DFT results

1. lanthanum aluminum silicide La2AlSi in Amm2, (0 1 0) facet, film 11.2 angstroms in thickness: PBEsol+SOC γ_surf 1.20 J m-2
2. Sc4CoNi3 intermetallic in P4/mmm, (1 1 0) facet, film 6.6 angstroms in thickness: r2SCAN electronic DOS in a window of about ±0.2 eV centered on the Fermi energy 0.612 states/eV per atom, near-EF spin polarization 0.23 %, maximum local spin moment 1.458 μB
3. AlB2-type molybdenum diboride, Se on the B site, 2.78% Se doping: r2SCAN unit-cell edge length a 3.082 angstrom, unit-cell parameter c 3.316 angstrom, average distance from the dopant site to its 3 nearest neighbors 2.002 angstrom, per-atom volume change ΔV/V0 4.115 %
4. MnNi3 intermetallic in P63/mmc, Co on the Mn site, 1 out of 6: r2SCAN+rVV10 electronic DOS in a window of about ±0.4 eV centered on the Fermi energy 0.673 states/eV per atom, near-EF spin polarization -48.19 %, total spin magnetic moment of the cell 32.54 μB, maximum local spin moment 3.621 μB